Computed values

[MACE-MPA-0 (machine-learned potential)] SrAg3Al2 (space group P6/mmm, No. 191): volume per atom = 21.4 A^3/atom
[MACE-MPA-0 (machine-learned potential)] Zr2BiSb3 (space group Fmm2, No. 42): volume per atom = 25.2 A^3/atom
[MACE-MPA-0 (machine-learned potential)] CuRuAl12 (space group R-3, No. 148): volume per atom = 15.4 A^3/atom
[EAM (force field)] Ta3Ti2W3 (space group Immm), +0.8% uniaxial strain along [001]: volume per atom = 17.1 A^3/atom